O at an interstitial site near the interface between the MoS2 monolayer and its amorphous Al2O3 overlayer, a-Al2O3, 2.1 Å from interface 1, neighbours 1 Al + 1 O at q = +2, 2 Al + 1 H at q = -2 / r2SCAN+rVV10 (remark: one site in one model; a metastable level in HSE06; the glass itself may hold the carrier; the defect moves or rebonds away from this site; the same calculation in HSE06 missed its lab check) / CTL (-1/-2) referenced to the VBM of single-layer MoS2 0.37 eV
an S vacancy with added F near the interface of amorphous SiO2 on monolayer MoS2, 1.5 Å into the monolayer MoS2 from interface 1 / HISS (remark: one site in one model; the same calculation in HSE06 missed its lab check) / CTL (+1/0) referenced to the VBM of single-layer MoS2 0.93 eV / CTL (0/-1) referenced to the VBM of single-layer MoS2 2.05 eV
Mo vacancy near the interface of a-HfO2 on single-layer MoS2, z = 3.1 Å into the ML MoS2 from interface 2, site with 6 S nearest neighbours / TASK (remark: one site in one model; the carrier is trapped on other atoms nearby; not converged with the cell's size; a broken-symmetry spin state; the same calculation in HSE06 missed its lab check) / CTL (+2/+1) referenced to the VBM of single-layer MoS2 0.89 eV
an N vacancy with added H near the interface of h-BN on monolayer MoS2, 1.8 Å into the h-BN from interface 1 / HSE06+D3(BJ) (remark: one site in one model; a metastable level; includes a wider rearrangement of the stack; its depth differs with its charge; this method missed its lab check) / CTL (+2/+1) referenced to the VBM of single-layer MoS2 1.29 eV / CTL (+1/0) referenced to the VBM of single-layer MoS2 0.50 eV